Calculations on a (010)-oriented C54 titanium digermanide surface (space group Fddd, #70) (slab thickness = 10.7 Å) with WC yield a vacuum work function of 4.47 eV.
With WC, we obtain for PbTa2SiC2Ge2 (space group P2) (remark: doubtful: it includes the strain energy of another functional's geometry) a formation energy of 0.45 eV/atom.